{"formula": "wurtzite Al0.75Sc0.25N alloyed with Y at 16.7% of the cation sites", "case": "(0001) epitaxial film, biaxial strain of 0%, alloy modelled by one Al28Sc12Y8N48 SQS, spatially uniform P reversal passing through hexagonal BN-like layers", "xc": "HSE06 on r²SCAN+rVV10 geometries", "computed band gap (at the transition state) [eV]": 2.37}
{"formula": "Al/Mo co-doped tetragonal ZrO2 (P42/nmc) with 12.5% Al and 6.25% Mo on the cation sites", "case": "σ = 0, single SQS configuration, Zr26Al4Mo2O64", "xc": "DFT-r2SCAN", "remark": "not checked against measurements; the tetragonal cell is distorted, and is tetragonal only on average", "computed band gap (counting any defect levels) [eV]": 2.57}
{"formula": "wurtzite GaN in which Mg replaces 18.8% of the cations and 6.25% of the N sites are left vacant for charge compensation", "case": "σ = 0, single SQS configuration, Ga39Mg9N45", "xc": "DFT-HSE06", "remark": "this method missed its lab check", "computed band gap (counting any defect levels) [eV]": 1.70}
{"formula": "(111)-oriented rock-salt MgO/BeO superlattice", "case": "alternating 3 and 1 cation layers, stress-free, space group C2/m", "xc": "DFT (LDA)", "remark": "not checked against measurements; the rock-salt cell is probably only metastable", "computed band gap [eV]": 4.91}
{"formula": "HfO2 (monoclinic, P21/c)", "case": "epitaxially strained to the (101) plane of the polar phase at 0% biaxial strain, in its own lowest-energy orientation", "xc": "HSE06 on r²SCAN+rVV10 geometries", "remark": "not checked against measurements; the monoclinic phase is strongly distorted", "computed band gap [eV]": 6.41}
{"formula": "Si:HfO2 in the antipolar Pbca phase, 3.12 cation% Si", "case": "σ = 0, single SQS configuration, Hf31SiO64", "xc": "r²SCAN+rVV10", "remark": "not checked against measurements", "computed band gap (counting any defect levels) [eV]": 4.52}
{"formula": "wurtzite Al0.83Sc0.17N alloyed with Y at 2.08% of the cation sites", "case": "no applied stress, one quasirandom Al39Sc8YN48 supercell, lowest-energy route found for polarity inversion of 48 f.u., path unconstrained", "xc": "HSE06 on r²SCAN+rVV10 geometries", "computed band gap (at the transition state) [eV]": 4.52}
{"formula": "wurtzite AlN alloyed with Sc at 50% of the cation sites", "case": "(0001) thin film under -2% biaxial strain, one quasirandom Al24Sc24N48 supercell", "xc": "HSE06 on r²SCAN+rVV10 geometries", "remark": "this method missed its lab check", "computed band gap (counting any defect levels) [eV]": 4.40}
{"formula": "cation–anion codoped Pca2₁ HfO2 (Ta on 3.12% of cation sites, N on 1.56% of anion sites)", "case": "stress-free, single Hf31TaO63N special quasirandom structure, collective polarization reversal through the Pbcm intermediate with oxygen crossing the cation planes", "xc": "HSE06 on r²SCAN+rVV10 geometries", "computed band gap (at the transition state) [eV]": 5.22}
{"formula": "TiO2 in the rutile structure with W on 1 of the Ti sites and N on 2 of the O sites in 8 formula units", "case": "lowest-energy configuration found, relaxed to zero stress, space group Cm", "xc": "DFT (LDA)", "remark": "not checked against measurements", "computed band gap [eV]": 1.69}
{"formula": "antipolar Pbca phase of Hf0.5Zr0.5O2 with Zn substituted on 3.12% of the cation sites and 1.56% of the O sites vacant for charge compensation", "case": "σ = 0, single SQS configuration, Zr16Hf15ZnO63", "xc": "HSE06 on r²SCAN+rVV10 geometries", "remark": "not checked against measurements", "computed band gap (counting any defect levels) [eV]": 5.30}
{"formula": "180° domain wall of (100) orientation in Zr0.75Hf0.25O2 in its polar orthorhombic Pca2_1 structure", "case": "with the tetragonal pattern kept and the polar layers shifted by half a cell, cations ordered with one Hf in each 12-atom cell", "xc": "r²SCAN+rVV10", "remark": "not checked against measurements", "computed band gap (of a single domain, on the supercell's k-mesh) [eV]": 4.48, "computed band gap (with the walls, on the supercell's k-mesh) [eV]": 4.43, "valence band edge relative to a single domain's [eV]": 0.00, "conduction band edge relative to a single domain's [eV]": -0.05}